orthorhombic scandium aluminum nitride (Sc₂AlN₃) (Immm, #71), pressurized to 2.5 GPa by DFT (PBEsol) => frequency of the lowest Γ-point optical mode (negative values denote imaginary frequencies) 146.1 cm⁻¹, average κ_L at 300 K 15.25 W/m·K, isotopically pure lattice thermal conductivity κ_pure at 300 K, averaged over x, y and z 15.26 W/m·K
rhombohedral francium rubidium silver arsenide (FrRb₂Ag₃As₂) (R-3m, #166) by PET-MAD-S 1.6 (machine-learned potential) => frequency of the lowest Γ-point optical mode (negative values denote imaginary frequencies) 39.50 cm⁻¹
β-gallium(II) sulfide, +3% strain applied along the [11-20] axis by DFT-LDA => frequency of the lowest Γ-point optical mode (negative values denote imaginary frequencies) 24.85 cm⁻¹
cubic iron palladium phosphide (Fe₃PdP) (Pm-3m, #221) by PET-OMat-S (machine-learned potential) => frequency of the lowest Γ-point optical mode (negative values denote imaginary frequencies) -154.2 cm⁻¹
2H-WTe2 (P63/mmc), +2.4% biaxial strain in the (0001) plane, other dimensions held by DFT-LDA => frequency of the lowest Γ-point optical mode (negative values denote imaginary frequencies) 24.96 cm⁻¹
trigonal SnSi₃CGe₃ (P3m1, #156) by SevenNet-0 (machine-learned potential) => frequency of the lowest Γ-point optical mode (negative values denote imaginary frequencies) 55.19 cm⁻¹
Hf6CNO (P312) by PET-OMAD-S (machine-learned potential) => frequency of the lowest Γ-point optical mode (negative values denote imaginary frequencies) 93.52 cm⁻¹
tetragonal titanium zirconium nickel antimonide (Ti₂ZrNi₄Sb₄) (I-42m, #121), +4.5% [100]/[001] shear strain by PET-OMat-S (machine-learned potential) => frequency of the lowest Γ-point optical mode (negative values denote imaginary frequencies) 93.21 cm⁻¹
tetragonal CaRhAl₅ intermetallic (P4/mmm, #123) by hybrid DFT (HSE06) => frequency of the lowest Γ-point optical mode (negative values denote imaginary frequencies) 145.8 cm⁻¹
cubic Ta₃CrRu₄ intermetallic (Im-3m, #229), keeping the V₃CrRu₄ lattice by PET-OMat-S (machine-learned potential) => frequency of the lowest Γ-point optical mode (negative values denote imaginary frequencies) 25.83 cm⁻¹
tetragonal BaCdPt₂Al intermetallic (I-4m2, #119), keeping the BaCdPt₂In lattice by SevenNet-l3i5 (machine-learned potential) => frequency of the lowest Γ-point optical mode (negative values denote imaginary frequencies) 28.02 cm⁻¹
Ga2Te5 (I4/m) by DFT (PBEsol) => frequency of the lowest Γ-point optical mode (negative values denote imaginary frequencies) 60.08 cm⁻¹
rhombohedral barium molybdenum oxide (Ba₃MoO₆) (R-3, #148) by DFT (PBEsol) => frequency of the lowest Γ-point optical mode (negative values denote imaginary frequencies) 60.96 cm⁻¹
hexagonal TiSSe (P6₃mc, #186) by HSE06+D3(BJ) => frequency of the lowest Γ-point optical mode (negative values denote imaginary frequencies) 34.48 cm⁻¹
tetragonal VIr by DFT (PBEsol) => frequency of the lowest Γ-point optical mode (negative values denote imaginary frequencies) 179.9 cm⁻¹
tetragonal CaFe₂Al₃ intermetallic (P4/mmm, #123), +1.12% [110]/[001] shear strain by MACE-MPA-0 (machine-learned potential) => frequency of the lowest Γ-point optical mode (negative values denote imaginary frequencies) 122.9 cm⁻¹
trigonal VZr₂S₃Se₃ (P3m1, #156) by r²SCAN+rVV10 => frequency of the lowest Γ-point optical mode (negative values denote imaginary frequencies) -204.8 cm⁻¹
Cu4Zn2Si2Se5S3 (P1), +6.75% shear strain between [001] and [100] by DFT (r2SCAN) => frequency of the lowest Γ-point optical mode (negative values denote imaginary frequencies) 54.47 cm⁻¹
TaNb2Au6In3 (Cmmm) by DFT (PBEsol) => frequency of the lowest Γ-point optical mode (negative values denote imaginary frequencies) 63.17 cm⁻¹
tetragonal calcium tungsten nitride (Ca₃W₂N₆) (I4/mmm, #139) by DFT (r2SCAN) => frequency of the lowest Γ-point optical mode (negative values denote imaginary frequencies) 66.97 cm⁻¹
tetragonal Pt₂NiGa intermetallic (P4/mmm, #123) by HSE12s (remark: doubtful: the run may have ended in a false, metastable or unconverged electronic or spin state) => frequency of the lowest Γ-point optical mode (negative values denote imaginary frequencies) 82.33 cm⁻¹
D022 TaNi₃, (001) in-plane biaxial strain of -2.4% by DFT (r2SCAN) => frequency of the lowest Γ-point optical mode (negative values denote imaginary frequencies) 158.3 cm⁻¹
orthorhombic tantalum monoboride (Cmcm, #63), -0.75% strain applied along the [001] axis by DFT (r2SCAN) => frequency of the lowest Γ-point optical mode (negative values denote imaginary frequencies) 168.6 cm⁻¹
rhombohedral scandium titanium phosphide (ScTiP₂) (R-3m, #166) by hybrid DFT (HSE06) => frequency of the lowest Γ-point optical mode (negative values denote imaginary frequencies) 202.9 cm⁻¹